DFT results

Ni(NH3)5(H2O)³⁺ (aq), geometry: octahedral, multiplicity: 2 by ωB97M-V/SMD//B3LYP-D4 with no outer waters => intrinsic atomic orbital (IAO) charge of the Ni atom 1.45 e, IAO fragment charge averaged over the NH3 ligands 0.29 e, IAO charge on the water ligand 0.09 e, partial charge on the most positive H atom from intrinsic atomic orbital analysis 0.433 e, unpaired spin population on the Ni atom 0.86
Ni(NH3)3(H2O)3³⁺ (aq), geometry: octahedral, multiplicity: 2 by ωB97M-V/SMD//B3LYP-D4 with no outer waters => intrinsic atomic orbital (IAO) charge of the Ni atom 1.50 e, IAO fragment charge averaged over the NH3 ligands 0.36 e, mean IAO charge of the aqua ligands 0.14 e, partial charge on the most positive H atom from intrinsic atomic orbital analysis 0.453 e, unpaired spin population on the Ni atom 0.94